First-principles data

Crystal, Symmetry, Theory, Remark, Magnetic moment [μB per atom]
Mg2Pb, "Fm-3m, cubic", GGA-PBE, -, 0.0
TmNi2P2, Pnma, r²SCAN, 4f moments left out, 0.0